Simulation summary

monoclinic C14H14S2 [P21, #4] was studied in r2SCAN+rVV10, where its band-gap shift per unit pressure equals -66.2 meV/GPa, its computed hydrostatic deformation potential of the gap (dE_g/dlnV) equals 0.67 eV, its computed change in the smallest direct energy gap per unit volumetric strain equals 0.63 eV and its bulk modulus of elasticity equals 10.2 GPa.
Within r2SCAN+rVV10, monoclinic Rb2ThCl8 [C2/m, #12] is found to have a band-gap shift per unit pressure of -297 meV/GPa, a computed hydrostatic deformation potential of the gap (dE_g/dlnV) of 1.33 eV, a computed change in the smallest direct energy gap per unit volumetric strain of 1.33 eV and a bulk modulus of elasticity of 4.5 GPa.
monoclinic LaCuSnS3 [P21/m, #11] was studied in r²SCAN, where its band-gap shift per unit pressure equals -31.2 meV/GPa, its computed hydrostatic deformation potential of the gap (dE_g/dlnV) equals 1.49 eV, its computed change in the smallest direct energy gap per unit volumetric strain equals 1.51 eV and its bulk modulus of elasticity equals 47.6 GPa.
triclinic C22H24N2O6 [P-1, #2] was studied in r2SCAN+rVV10, where its band-gap shift per unit pressure equals -147 meV/GPa, its computed hydrostatic deformation potential of the gap (dE_g/dlnV) equals 2.15 eV, its computed change in the smallest direct energy gap per unit volumetric strain equals 0.54 eV and its bulk modulus of elasticity equals 14.7 GPa.
tetragonal CoF3 [I4/mcm, #140] was studied in r2SCAN+U, where its band-gap shift per unit pressure equals 7.1 meV/GPa, its computed hydrostatic deformation potential of the gap (dE_g/dlnV) equals -0.78 eV, its computed change in the smallest direct energy gap per unit volumetric strain equals -0.76 eV, its logarithmic derivative of the magnetic moment with respect to volume equals 0.14 and its bulk modulus of elasticity equals 109 GPa.
orthorhombic CoGe [Pnma, #62] was studied in r²SCAN, where its band-gap shift per unit pressure equals -11.6 meV/GPa, its computed hydrostatic deformation potential of the gap (dE_g/dlnV) equals 1.69 eV, its computed change in the smallest direct energy gap per unit volumetric strain equals 1.68 eV, its logarithmic derivative of the magnetic moment with respect to volume equals 2.33 and its bulk modulus of elasticity equals 146 GPa.
Within r²SCAN, tetragonal La2HfN2Te2 [I4/mmm, #139] is found to have a band-gap shift per unit pressure of -41.0 meV/GPa, a computed hydrostatic deformation potential of the gap (dE_g/dlnV) of 1.47 eV, a computed change in the smallest direct energy gap per unit volumetric strain of 1.47 eV and a bulk modulus of elasticity of 35.8 GPa.
tetragonal K3CdH5 [I4/mcm, #140] was studied in r²SCAN, where its band-gap shift per unit pressure equals -3.4 meV/GPa, its computed hydrostatic deformation potential of the gap (dE_g/dlnV) equals 0.06 eV, its computed change in the smallest direct energy gap per unit volumetric strain equals -0.17 eV and its bulk modulus of elasticity equals 16.7 GPa.